Simulation summary

Calculations on the Cl_{O}–Va_{O} pair in m-zirconia (charge -1, on the O site with 3 Zr at 2.05 to 2.16 Å) with r2SCAN meta-GGA (remark: such values missed their lab check, which had only other elements) yield an initial-state Zr 3d binding-energy shift from the perfect crystal (one atom 1.9 Å from the defect's centre) of -1.53 eV, an initial-state Zr 3d binding-energy shift from the perfect crystal (one atom 2.6 Å from the defect's centre) of -0.31 eV, an initial-state Zr 3d binding-energy shift from the perfect crystal (one atom 2.9 Å from the defect's centre) of -0.67 eV, an initial-state Zr 3d binding-energy shift from the perfect crystal (one atom 3.0 Å from the defect's centre) of 0.11 eV, an initial-state Zr 3d binding-energy shift from the perfect crystal (one atom 3.6 Å from the defect's centre) of -0.01 eV and an initial-state Zr 3d binding-energy shift from the perfect crystal (one atom 4.3 Å from the defect's centre, the lower in value of 2 sorts there) of -1.00 eV.